{"compound": "YIn2N3", "space_group": "C2/c", "system": "(001)-plane biaxial strain: -1.5%", "method": "DFT-r2SCAN", "remark": "doubtful", "hole effective mass m_h* harmonically averaged over directions [m_e]": 0.544}
{"compound": "theta-Al2O3", "space_group": "C2/m", "system": "-3% biaxial strain in the (001) plane, other dimensions held", "method": "PBE+D3", "hole effective mass m_h* harmonically averaged over directions [m_e]": 3.820}
{"compound": "perovskite KZnF3", "space_group": "Pm-3m", "system": "ε_[001] = -1%, uniaxial", "method": "PBE+D3", "remark": "doubtful", "hole effective mass m_h* harmonically averaged over directions [m_e]": 1.112}
{"compound": "Ba2ZrTiO6", "space_group": "P4/mmm", "system": "(001)-plane biaxial strain: +0.75%", "method": "DFT-PBE", "remark": "doubtful", "hole effective mass m_h* harmonically averaged over directions [m_e]": 1.337}
{"compound": "Pb2SSe", "system": "sheet, +0.5% biaxial strain in its plane", "method": "DFT-PBE", "remark": "doubtful", "hole effective mass m_h* harmonically averaged over directions [m_e]": 0.225}
{"compound": "GeSi2", "space_group": "P3m1", "system": "ε_[0001] = +1%, uniaxial", "method": "DFT (LDA)", "hole effective mass m_h* harmonically averaged over directions [m_e]": 0.181, "E_strain [meV/atom]": 1.124, "uniaxial stress (+ tensile, − compressive) [GPa]": 1.775}
{"compound": "MgZnSn2O6", "space_group": "R3", "system": "(0001)-plane biaxial strain: -0.75%", "method": "r2SCAN+D3(BJ)", "hole effective mass m_h* harmonically averaged over directions [m_e]": 2.057}
{"compound": "PbCd3Se4", "space_group": "R3m", "method": "DFT-PBE", "remark": "doubtful", "hole effective mass m_h* harmonically averaged over directions [m_e]": 0.960}